Calculated properties

Calculations on a (110)-oriented Ca1 Sc1 Se2 surface in P4/mmm, no. 123 (5.6 Å film) with r2SCAN yield a WF of 2.6 eV.
With HSE12+SOC, we obtain for the point defect Pd_Nb in Nb2AlC MAX phase (1 in 16) a density of states within about 0.4 eV of the Fermi energy of 0.284 states/eV per atom.
Calculations on Zn substituting for Pt in Pt4Ag5 in I4/mmm (1 in 12) with r2SCAN yield a density of states within about 0.4 eV of the Fermi energy of 0.479 states/eV per atom.
Calculations on the point defect P_N (site 2 of 4) in Ca4 N4 Ti1 in P-1, no. 2 (1 in 16) with HSE06 yield a computed maximum bandgap in the neighbourhood of the Fermi energy of 2.306 eV and a computed energy gap between occupied and unoccupied states of 2.306 eV.
With HSE06, we obtain for a (001)-oriented Ir1 Ni1 O4 surface in P2/c, no. 13 (7.5 Å film) (remark: doubtful) a computed energy band gap of 0.7 eV.
Calculations on an isolated sheet of F2 Mn1 O6 S2 in P-3, no. 147 (2 layers) with r²SCAN+rVV10 yield an IP of 6.5 eV.
With r2SCAN, we obtain for a (11-20)-oriented Ge1 Mn2 Rh3 surface in P-3m1, no. 164 (4.2 Å film) a WF of 4.6 eV.
With TASK, we obtain for the (010) surface of Sr2Ag2ZrS5 in C2/m (5.8 Å film) an IP of 4.7 eV.
Calculations on Al substituting for Co (site 6 of 7) in Co7Pd2Ni5 in P3m1 (4.76% Al) with r2SCAN yield a density of states within about 0.4 eV of the Fermi energy of 1.016 states/eV per atom, a DOS spin polarization near EF of -69.90 %, a total magnetization of the cell of 46.81 μ_B and a highest spin moment of any atom of 1.862 μ_B.
With PBEsol+DMFT, we obtain for Co4 Fe1 Zr1 in F-43m, no. 216 a highest long-lived on-site d-electron moment in the paramagnetic (PM) phase of 2.629 μ_B and a largest equal-time local magnetic moment of any d shell of 2.814 μ_B.
Calculations on Co2NiCu in I-4m2 with r2SCAN yield a lattice constant a of 3.630 Å and a cell length c of 6.630 Å.
With r2SCAN, we obtain for Nb substituting for Ta in TaMnIr2 in P4/mmm (1 in 8) a density of states within about 0.4 eV of the Fermi energy of 0.693 states/eV per atom, a DOS spin polarization near EF of -24.01 %, a total magnetization of the cell of 18.44 μ_B and a highest spin moment of any atom of 2.841 μ_B.
With HSE06, we obtain for wurtzite GaAs in P63mc a computed maximum bandgap in the neighbourhood of the Fermi energy of 1.377 eV and a computed energy gap between occupied and unoccupied states of 1.377 eV. As measured, GaAs (phase not stated) has a band gap of 1.42 eV (298 K, direct, intrinsic).
With r2SCAN, we obtain for the (100) surface of CaCo2Si2N in I4/mmm (3.7 Å film) a WF of 3.9 eV.
With TM, we obtain for the point defect V_Ag[0] (8-fold site) in Ag6 Pd7 in R-3m, no. 166 (52-atom cell, Pd-rich) (remark: doubtful: it includes the strain energy of another functional's geometry) a formation enthalpy of 1.6 eV.
Calculations on the point defect W_Se[0] (site 2 of 4) in Nb1 Se4 Te4 W3 in P3m1, no. 156 (36-atom cell, from the pure elements) with r²SCAN+rVV10 yield a formation enthalpy of 5.4 eV.
With r2SCAN, we obtain for Fe substituting for Ag in B11 TiAg in P4/nmm (1 in 16) a lattice constant a of 2.890 Å, a cell length c of 8.151 Å, a ⟨d⟩ from the doped site to its 12 NNs of 2.874 Å and a volume change per atom of -0.672 %.
With SG4, we obtain for Pd2 Pt1 Sn4 in C2/m, no. 12 (remark: doubtful: it includes the strain energy of another functional's geometry) a mixing energy relative to Pt3Sn4 and Pd3Sn4 in the R-3m structure of 0.597 meV atom⁻¹.
With DD-RSH-CAM, we obtain for Ag1 Be1 Na1 Se4 Si1 in I-4, no. 82 a computed energy band gap of 3.0 eV.
Calculations on In1 Mo1 O4 in P2_1/c, no. 14 with HSEsol (remark: doubtful: differences from other cells or methods may come from unequal k-meshes, smearings or other settings) yield a highest spin moment of any atom of 0.622 μ_B.
With PBEsol, we obtain for Al4 Ge2 Ni1 Sc2 in I4/mmm, no. 139 (remark: without LO-TO splitting) a highest optical phonon frequency at Γ of 389 cm-1.
Calculations on the point defect Au_Ag in Ag1 Ca4 Mg1 in P4/mmm, no. 123 (1 in 4) with r²SCAN+rVV10 yield a substitution energy of -1.1 eV.
With rVV10, we obtain for a sheet of TiMo2S6 in Cm (2 layers) a WF of 6.2 eV.
Calculations on a (11-20)-oriented C4 Ta3 Ti1 surface in R-3m, no. 166 (7.8 Å film) with HSE06 yield a WF of 3.9 eV.
Calculations on a (010)-oriented Cd1 Mg1 Se4 Zn2 surface in Cm, no. 8 (4.1 Å film) with HSE06 yield a surface energy σ of 0.3 J m⁻².
Calculations on Mg1 O5 Ti1 Zr1 in Cm, no. 8 with HSE06 yield a lattice constant a of 10.08 Å, a b-axis length of 3.823 Å and a cell length c of 10.23 Å.
With SOGGA, we obtain for the point defect Bi_Si in Au1 Ca5 Si2 in Fmmm, no. 69 (1 in 8) (remark: doubtful: the average over energy may be far from the value at the Fermi level itself, and can even change the other way) a density of states within about 0.4 eV of the Fermi energy of 0.561 states/eV per atom.
With r²SCAN-L, we obtain for a (100)-oriented Hf2 Ir1 O8 W1 surface in Cmm2, no. 35 (10.2 Å film) a density of states within about 0.2 eV of the Fermi energy of 0.407 states/eV per atom.
Calculations on Ge substituting for O in rock-salt CaO in Fm-3m (12.5% Ge) with r2SCAN yield a lattice constant a of 4.982 Å, a ⟨d⟩ from the doped site to its 6 NNs of 2.650 Å and a volume change per atom of 12.17 %.
Calculations on the (100) surface of BaMnRhP2 in I-4m2 (5.9 Å film) with PBEsol+DMFT yield a highest long-lived on-site d-electron moment in the paramagnetic (PM) phase of 3.019 μ_B and a largest equal-time local magnetic moment of any d shell of 3.261 μ_B.
Calculations on the point defect Ba_i[0] in As1 Ba2 Ga1 Pt6 in R-3m, no. 166 (30-atom cell) with r²SCAN+SOC yield a density of states within about 0.4 eV of the Fermi energy of 0.328 states/eV per atom.
Calculations on a neutral Eu vacancy in EuAgP in P63/mmc (24-atom cell) with r2SCAN (remark: doubtful) yield a density of states within about 0.4 eV of the Fermi energy of 2.073 states/eV per atom.